Al diffusion along the coincidence interface of Cu(111) with Al-terminated wurtzite AlN(0001), commensurate 13:9 interface supercell, rotated 13.9°, AlN strained -2.2%/-2.2% by RPBE (remark: the same calculation in r2SCAN missed its lab check; an idealized interface) → Em of the substitutional Al–Cu vacancy pair along [-101] 0.65 eV, Em of the substitutional Al–Cu vacancy pair along [1-21] 0.65 eV
polar orthorhombic (Pca21) ZrO2 with Zn on 3.12% of the cation sites and compensating vacancies on 1.56% of the O sites, (111) film, +2% biaxial strain, Zr31ZnO63 SQS cell, homogeneous polarization switching via Pbcm with O crossing the cation planes by r2SCAN+rVV10 (remark: not checked against measurements) → polarization reversal barrier 139.2 meV per formula unit, energy of the polarization-reversed state with respect to the starting state, for a fixed dopant arrangement -1.7 meV per formula unit, Ps along c (ΔP/2) 70.3 μC cm⁻², out-of-plane component of the spontaneous polarization (Ps) 40.0 μC cm⁻²
amorphous Ta2O5 with 4.7 OH groups/nm², Si atom (in C5H16NSi, which has no bond to the surface; bonded to 3 C and N) of reacted SiMe3(NMe2) (turned into C5H16NSi (with H from the slab, with no bond to the surface)), adsorbed at a surface density of 0.79 × 10¹⁴ per cm² by HSE06 ΔSCF on r2SCAN+rVV10 geometries (remark: its lab check passed, but had no case like this; one small patch, and a learned potential made the glass; the surface is metastable, as it has a lower form; other products may be lower) → Si 2p3/2 binding energy (referenced to the vacuum level of the adsorbate-free surface, calibrated to one measured line) 106.54 eV
amorphous SiO2 after drying, with 1.4 free OH/nm² and exposed, strained Si centers, intact adsorbed SiH(NMe2)3, adsorbed at a surface density of 0.69 × 10¹⁴ per cm² by r2SCAN on r2SCAN+rVV10 geometries (remark: one small patch, and a learned potential made the glass; the surface is metastable, as it has a lower form; at best metastable, as a reacted form is lower) → E_vac(with adsorbate) − E_vac(without adsorbate) -1.30 eV
amorphous InGaZnO4 (quenching rate = 270 K/ps) with one O atom replaced by Cl, per-site values, averaged by HSE06 (relaxed in HSE06) + transition-state theory with r2SCAN prefactors (remark: a learned potential made the glass; not checked against measurements; a lower hop is often missed; one hop doesn't show how mobile it is) → log10 of the Cl hopping rate in s⁻¹ over the lowest barrier, charge state +1, at 100 °C -11.2, log10 of the Cl hopping rate in s⁻¹ over the lowest barrier, charge state +1, at 250 °C -4.2, log10 of the Cl hopping rate in s⁻¹ over the lowest barrier, charge state +1, at 400 °C -0.3
gas-phase reaction HfCpCl3 + cyclo[OSiH2OSiH2OSiH2] → Hf(OSiH2OSiH2OSiH2(cyclo[CHCHCHCHCH]))Cl3, second reactant: a molecular model of a siloxane ring of three Si; surface modeled: silica by transition-state theory with Eckart tunneling on ωB97M-V//ωB97X-D3(BJ) (remark: not checked against measurements; another of the model's groups binds in the highest saddle, which may lie too low) → log10 of the high-pressure-limit rate constant (cm³ molecule⁻¹ s⁻¹) at 100 °C -37.7, log10 of the high-pressure-limit rate constant (cm³ molecule⁻¹ s⁻¹) at 200 °C -33.2, log10 of the high-pressure-limit rate constant (cm³ molecule⁻¹ s⁻¹) at 300 °C -30.2, log10 of the high-pressure-limit rate constant (cm³ molecule⁻¹ s⁻¹) at 400 °C -28.1
RhCl(CO)2(a) → Rh(CO)2(a) + Cl(a) on the Rh(100) facet by optB88-vdW//rev-vdW-DF2 (remark: the same calculation in rev-vdW-DF2 missed its lab check; it probably has a faster way to split) → Ea from the adsorbed reactant 0.10 eV, apparent activation energy relative to the gas-phase reactant -3.88 eV
sapphire (aluminium oxide), (Y_Al–O_i) defect complex, global-minimum configuration found for each charge state by HSE06 hybrid DFT (remark: the supercell may bias an open shell's anisotropy; not checked against measurements) → ε(+1/0) − E_VBM at ΔV/V = -1.5% (hydrostatic) 1.232 eV, ε(+1/0) − E_VBM at ΔV/V = +1.5% (hydrostatic) 1.178 eV, (+1/0) charge transition level above the VBM at -2% biaxial strain in the (001) plane 1.202 eV, (+1/0) charge transition level above the VBM at +2% biaxial strain in the (001) plane 1.010 eV, (+1/0) charge transition level above the VBM at -1% strain under uniaxial stress along [100], most favorable defect orientation 1.161 eV, (+1/0) charge transition level above the VBM at +1% strain under uniaxial stress along [100], most favorable defect orientation 1.080 eV
trimethylchlorosilane adsorbed on clean TaC(100), molecular adsorption, coverage 0.78 nm⁻² by r2SCAN+rVV10 (remark: this method missed its lab check; at best metastable, as a reacted form is lower in r2SCAN+rVV10) → energy of adsorption, negative when adsorption is favorable -0.78 eV
Si vacancy with 4 N in place of 4 C beside it near the interface of nitrided SiO2 on the polar faces of 4H-SiC, 3.2 Å deep on the 4H-SiC side of interface 1, nitrided SiO2/Si-face 4H-SiC(0001) by TASK (remark: one site in one model; the same calculation in HSE06 missed its lab check) → Et − Ev (+2/0), 4H-SiC 0.16 eV
clean Ni(111), ordered monolayer of the alcohol C8H18O (R-OH → RO* + ½ H2, R = octyl) by optB88-vdW on rev-vdW-DF2 geometries (remark: not checked against measurements; a small difference, which magnifies errors) → reaction energy ΔEr per molecule inserted into the monolayer (from 3.85 to 4.81 molecules/nm², negative if downhill) -1.4 eV, reaction energy ΔEr per molecule inserted into the monolayer (from 4.81 to 5.50 molecules/nm², negative if downhill) -0.3 eV
polar o-Hf0.5Zr0.5O2 co-doped on the cation sublattice with Si (3.12%) and Ce (3.12%), fully relaxed, one Hf15Zr15SiCeO64 special quasirandom structure (SQS), single-domain, x_1 along the long axis and x_3 along P, with P referenced to fluorite by HSE06 hybrid DFT (remark: not checked against measurements) → elastic constant C11 353 GPa, elastic constant C22 394 GPa, elastic constant C33 382 GPa, elastic constant C23 133 GPa, elastic constant C13 104 GPa, elastic constant C12 137 GPa
baddeleyite-type hafnium dioxide, (Nb_Hf–V_O) defect complex, global-minimum configuration found for each charge state by HSE06 hybrid DFT (remark: the supercell may bias an open shell's anisotropy; not checked against measurements) → slope of the defect formation energy versus biaxial strain in the (001) plane (tensile positive) for charge state 0 42 meV/%, dE_f/dε (uniaxial stress ∥ [100], tensile ε > 0, q = 0) 11 meV/%
wurtzite ZnO(0001) sandwiched between short-circuited Ti(0001) electrodes, 8 cation planes thick, hcp Ti strained to fit the film, single domain, planes counted from the interface that the polarization points away from by r2SCAN+rVV10 (remark: not checked against measurements; an electrode reconstructed; an interface reacted) → out-of-plane polar offset Δz(cation–anion) at cation plane 1 2.72 Å, out-of-plane polar offset Δz(cation–anion) at cation plane 2 0.64 Å, out-of-plane polar offset Δz(cation–anion) at cation plane 3 0.64 Å, out-of-plane polar offset Δz(cation–anion) at cation plane 4 0.64 Å, out-of-plane polar offset Δz(cation–anion) at cation plane 5 0.64 Å, out-of-plane polar offset Δz(cation–anion) at cation plane 6 0.64 Å
AlH2(iPr-amd) adsorbed on Al-terminated NiAl(100), iPr-amd: N,N'-diisopropylacetamidinate by detailed balance with unit sticking on optB88-vdW//rev-vdW-DF2 (remark: the same calculation in rev-vdW-DF2 missed its lab check on binding energies; some starts fell apart, so it may be short-lived) → log₁₀ of the desorption rate coefficient in s⁻¹ at 200 °C -12.5, log₁₀ of the desorption rate coefficient in s⁻¹ at 300 °C -6.7, log₁₀ of the desorption rate coefficient in s⁻¹ at 400 °C -2.6
cubic diamond (carbon), Co_C, charge 0, spin 1/2, about C2v symmetry, nucleus: Co with 4 C at 1.73 to 1.75 Å, part of the defect and with the most spin by HSE06 hybrid DFT → Voronoi spin population of the atom 0.569 electrons, spin-up minus spin-down s occupation in the atom's PAW sphere 0.003 electrons, Np↑ − Np↓ in the atom's PAW sphere 0.140 electrons, d-orbital spin population in the atom's PAW sphere 0.447 electrons
hexagonal Zr (zirconium) (space group #194), C in an interstitial site at an edge ⟨a⟩ dislocation on the prismatic plane, dislocation with 1/3⟨11-20⟩ Burgers vector on the (1-100) slip plane, line sense along [0001], supercell length 10.2 Å per defect along the line by DFT (PBEsol) → shortest interatomic distance to C at the core 2.23 Å, Löwdin Q(C), core site -0.69 e, distance of the lowest-energy site from the dislocation core centre 4.1 Å, Voronoi excess volume of its most favourable core site before segregation 3.5 %
wurtzite GaN (space group P63mc), Fe on Ga's site next to Sc on Ga's site, charge +1, spin 2, about C1 symmetry, nucleus: Sc with 4 N at 2.04 to 2.13 Å, part of the defect, 3.2 Å from the atom with the most spin by PBEsol on HSE06 geometries (remark: not checked against measurements) → ⁴⁵Sc quadrupolar coupling constant CQ -7.51 MHz
α-Ga2O3 (R-3c) containing 2.6×10²¹ cm⁻³ substitutional Al on Ga sites (6.25% site fraction), periodic dopants in the neutral charge state, lattice vectors of the r2SCAN-relaxed undoped host, spin-orbit effects omitted by LAK on r2SCAN geometries (remark: the same calculation in HSE06 missed its lab check) → computed dopant-induced band-gap change ΔEg between host-derived band edges 0.059 eV
pristine MgO(100) surface, ligand transfer O* + SOBr2 → O-SOBr* + Br*, which hands Br to a top Mg atom (originally bonded to 5 O), 1.41 nm² slab cell by ωB97M-V//r2SCAN+rVV10 (remark: not checked against measurements; the ligand ends on another atom) → intrinsic barrier from the adsorbed state 0.42 eV, transition state energy with respect to the separated reactants -0.31 eV, reverse barrier (from the adsorbed state) 1.48 eV
HNMe2 adsorbed on AlN(0001), with OH on three in four of the top Al atoms and H2O on the rest, molecular adsorption, coverage 1.00 nm⁻² by rev-vdW-DF2//r2SCAN+rVV10 (remark: not checked against measurements; the slab has an unscreened polarization field; the surface is metastable, as it has a lower form; at best metastable, as a reacted form is lower in r2SCAN+rVV10) → energy of adsorption, negative when adsorption is favorable -0.63 eV
amorphous 1:3:6 indium-gallium-zinc oxide, Zn atom (bonded to 4 O; 2.66 Å from the defect) at an O vacancy holding two H (charge +2; as one H on metal and a hydroxyl; the missing O was bonded to 4 Zn; nearest metals Zn at 1.8 Å, Zn at 2.1 Å, Zn at 2.7 Å, Zn at 2.9 Å and Ga at 3.5 Å) by LAK on r2SCAN geometries (remark: such values missed their lab check; a learned potential made the glass) → electric quadrupole interaction constant C_Q(⁶⁷Zn) 17.4 MHz
Si(111), with one OH on each top Si atom, reaction O-H* + InMe3 → O-InMe2* + CH4 (first ligand exchange), A_cell = 1.15 nm² by transition-state theory on HSE06-D3(BJ)//r2SCAN+rVV10 with a ωB97M-V cluster correction (remark: r2SCAN+rVV10 missed its lab check on barriers) → log10 of the rate constant (s⁻¹) for reaction from the adsorbed state at 300 °C 6.4, log10 of the rate constant (s⁻¹) for reaction from the adsorbed state at 400 °C 7.3
monoclinic gallia, (F_O–V_Ga) defect complex, Ga site with 4 O neighbours at a mean 1.84 Å and O site with 3 Ga neighbours at a mean 1.91 Å, magnetic moment 2 μ_B at q = 0 and 1 μ_B at q = -1 by r2SCAN meta-GGA (remark: the host also self-traps holes; such energies were too low in their lab check) → E_abs for hole photoemission to the valence band from q = 0 (vertical) 1.52 eV